Cd2Rb2F4BrCl (I4mm, tetragonal) was studied in HSE06 hybrid DFT (remark: doubtful: it includes the strain energy of another functional's geometry), where its enthalpy of mixing ΔH_mix from the P4mm end members RbCdF2Cl and RbCdF2Br equals 1.925 meV per atom.